Crystal	Symmetry	Functional	net magnetic moment μ [μB/atom]
SrB2S4	P2_1/c, #14	r²SCAN	0.0
SnCa2SiAs4	I-4, #82	r2SCAN+rVV10	0.0
SnZrO4	P2/c, #13	HSE06+D3	0.0
Ga2Si4O11	P-1, #2	r2SCAN+rVV10	0.0
NiCoSi4	R-3m, #166	PBEsol	0.0
BeZn3S4	R3m, #160	B3LYP	0.0
TaSe5	Cmcm	rev-vdW-DF2	0.0
CrMnF5	C2/c, #15	r2SCAN+U	0.0